Simulation summary

crystal & symmetry & system & theory & remark & result \\
\hline
cubic MoW$_2$Nb(110) surface & F-43m & t$_{film}$ = 9.0 Å & HSE06 hybrid DFT & - & workfunction 4.67 eV \\
Nb2WMo4 & R3m & V substituting for Mo (next to 4 Mo and 4 Nb), 1 in 16 & r2SCAN meta-GGA & - & density of states within about 0.4 eV of the Fermi energy 0.517 states/eV per atom \\
cubic CuNiMg$_2$(110) surface & Fm-3m & t$_{film}$ = 4.3 Å & optPBE-vdW & - & surface formation energy 1.03 J/m^2 \\
monoclinic CrK$_2$OF$_5$ & C2/c & neutral potassium vacancy defect, periodic cell with 36 atoms & LDA+U & - & calculated maximum bandgap in the neighbourhood of the Fermi energy 1.581 eV; calculated E$_{gap}$ (HOMO-LUMO) 0.000 eV \\
Sc3RuPt2 & - & (10-10) film, about 12 Å thick ({211} on the underlying cubic axes), with Pd for the outermost Pt & vdW-DF-C09 & - & workfunction 3.09 eV \\
rhombohedral AlNiCo$_2$ & R3m & substitutional ruthenium impurity at the cobalt site (next to 9 Co and 3 Ni), x_Ru = 25% & DFT-LDA & - & density of states within about 0.4 eV of the Fermi energy 1.163 states/eV per atom; spin polarization ratio near the Fermi energy -15.08 %; net spin magnetization integrated over the cell 2.68 Bohr magnetons; maximum site-projected spin moment 1.198 Bohr magnetons \\
Co2NiTe6 & P-31m & - & HSE06 hybrid DFT & doubtful: the k-mesh, or the interpolation on it, may be too coarse & density of states within about 0.2 eV of the Fermi energy 0.312 states/eV per atom \\
CsTlBr2 & R-3m & - & r2SCAN meta-GGA & - & a 4.947 Å; lattice constant c 24.17 Å \\
monoclinic RhCs$_4$O$_4$ & C2/m & substitutional phosphorus impurity at the oxygen site, 1 out of 16 & HSE06 hybrid DFT & - & ⟨d$_{NN}$⟩ at the dopant site 1.584 Å; relative variation of the volume per atom 7.452 % \\
Ta2NbC3 & Cmcm & (001) surface, 4.4 Å film & r2SCAN meta-GGA & - & mean NN distance 2.143 Å; film thickness (nucleus to nucleus) 2.412 Å; min. internuclear distance 2.098 Å \\
Zr2TaFe & P4mm & (110) surface, 4.4 Å film & r2SCAN meta-GGA & - & density of states within about 0.2 eV of the Fermi energy 0.964 states/eV per atom; spin polarization ratio near the Fermi energy -0.26 %; maximum site-projected spin moment 1.912 Bohr magnetons \\
orthorhombic PdRhHf$_4$(100) surface & Cmmm & t$_{film}$ = 4.6 Å & DFT (PBEsol) & - & surface formation energy 1.99 J/m^2 \\
monoclinic SnTi$_2$Ca$_2$O$_8$ & C2/m & - & r2SCAN meta-GGA & - & V/N 13.0 Å³ per atom \\
orthorhombic La$_2$OSe$_2$(110) surface & Cmc2$_1$ & t$_{film}$ = 4.0 Å & PBEsol+D3(BJ) & - & EA 2.25 eV \\
tetragonal Zn$_2$Rh$_3$Mo(110) surface & P4/mmm & t$_{film}$ = 4.0 Å & r2SCAN meta-GGA & - & surface formation energy 2.22 J/m^2 \\
Al$_3$Cr & - & (0001)-oriented slab, thickness ~9 Å, Ga replacing the outermost Al atoms & DFT (PBEsol) & - & workfunction 4.43 eV \\
CaIrP & - & (100) film, about 8 Å thick (on the ordered crystal's own axes) & HISS & - & workfunction 3.36 eV \\
rhombohedral neodymium oxyfluoride(11-20) surface & - & t$_{film}$ = 3.9 Å & DFT (PBEsol) & - & valence band maximum below the vacuum level 3.19 eV \\
Co3Ga & I4/mmm & - & HSE06 hybrid DFT & - & density of states within about 0.2 eV of the Fermi energy 0.358 states/eV per atom; spin polarization ratio near the Fermi energy -30.23 %; maximum site-projected spin moment 1.752 Bohr magnetons \\
tetragonal AlPt$_2$Mn(110) surface & P4/mmm & t$_{film}$ = 16.1 Å & HSE06 hybrid DFT & not the ground state & workfunction 4.67 eV \\
monoclinic NbSi$_3$C$_4$ & Pm & neutral fluorine interstitial, periodic cell with 32 atoms & r2SCAN meta-GGA & - & density of states within about 0.4 eV of the Fermi energy 0.161 states/eV per atom \\
tetragonal Fe$_4$RuZr$_5$(110) surface & P4/mmm & t$_{film}$ = 6.7 Å & HSE06 hybrid DFT & - & net spin moment 0.59 μB per atom \\
monoclinic Eu$_2$SO$_6$ & C2/c & - & r²SCAN+SOC & - & density of states within about 0.4 eV of the Fermi energy 0.373 states/eV per atom; maximum site-projected spin moment 5.890 Bohr magnetons; maximum magnitude of the site-projected orbital moment 0.431 Bohr magnetons \\
FeCo4Ni8 & C2/m & (100) surface, 11.7 Å film & HSE06 hybrid DFT & - & calculated VBM–CBM gap 0.00 eV \\
cubic SnZn$_3$Ti$_{12}$ & Im-3m & - & DFT (PBEsol) & - & V/N 15.9 Å³ per atom \\
monoclinic In$_4$Cu$_4$Pb$_3$Mg$_3$ & C2/m & - & DFT (PBEsol) & - & V/N 20.6 Å³ per atom \\
Ti3Nb3GeSi2 & P-62m & - & rev-vdW-DF2 & - & density of states within about 0.2 eV of the Fermi energy 0.834 states/eV per atom \\
orthorhombic Co$_4$Rh$_7$RuMo$_4$ & Fmm2 & - & PET-OMat-S (machine-learned potential) & - & speed of sound (shear waves, polycrystal) 3.438 km/s; Θ$_D$ (elastic) 478.6 K \\
tetragonal strontium trisulfide & P-42$_1$m & - & r²SCAN+D4 & doubtful: it includes the strain energy of another functional's geometry & formation energy per atom -1.29 eV atom⁻¹ \\
rhombohedral RuMo$_3$Ge$_4$ & R3 & - & PET-OMAD-S (machine-learned potential) & - & bulk modulus B 192 GPa \\
Ti2ZnGe3 & Amm2 & - & BEEF-vdW & - & density of states within about 0.2 eV of the Fermi energy 0.522 states/eV per atom \\
Sc3Pd2Zn & P4/mmm & (110) surface, 9.3 Å film & HSE06 hybrid DFT & - & workfunction 3.56 eV \\